Calculated properties

Formula  Symmetry  Case  Method  Remark  Surface energy [J/m2]
Mg2SnSiN4  I-4  (100) surface, 7.1 Å film  PBE+D3  doubtful: it includes the strain energy of another functional's geometry  3.13
LiSbSe₂  P2₁/m  (010) slab, 17.2 Å film  GGA-PBE  doubtful  0.04
In2GaAl2As5  R3m  (11-20) surface, 6.2 Å film  GGA-PBEsol  -  0.67
Li2ZnGe  F-43m  (110) surface, 8.6 Å film  MACE-MPA-0 (machine-learned potential)  -  0.65
ilmenite-type MgSiO₃  -  (11-20) slab, 4.7 Å film  SevenNet-0 (machine-learned potential)  -  1.16
rock-salt RbF  Fm-3m  (001) surface, 14.4 Å film  r²SCAN  -  0.19
B2 TiRu  -  (110) slab, 6.5 Å film  GGA-PBE  doubtful: it includes the strain energy of another functional's geometry  2.58
B₃NP₂  Imm2  (100) slab, 7.5 Å film  LAK  doubtful: it includes the strain energy of another functional's geometry  1.15
CuPt-ordered GaAlAs2  R3m  (11-20) surface, 8.0 Å film  r2SCAN+rVV10  doubtful: it includes the strain energy of another functional's geometry  0.91
FeLiP  P4/nmm  (100) slab, 9.1 Å film  rSCAN  doubtful: it includes the strain energy of another functional's geometry  1.74
NbTaVC₃  Imm2  (010) slab, 4.4 Å film  GGA-PBE  -  1.51
Ti₂CSi  Pmc2₁  (010) slab, 14.1 Å film  GGA-PBEsol  -  2.38
Na₂ClF  P4/mmm  (110) slab, 8.0 Å film  GGA-PBEsol  -  0.10
Hf2ZrC3  P-3m1  (10-10) surface, 11.3 Å film  r2SCAN+rVV10  doubtful: it includes the strain energy of another functional's geometry  4.51
zinc-blende AlAs  F-43m  (110) surface, 4.1 Å film  GGA-PBE  -  0.57
GeP₃  R-3m  (10-11) slab, 15.4 Å film  GGA-PBE  doubtful: it includes the strain energy of another functional's geometry  0.46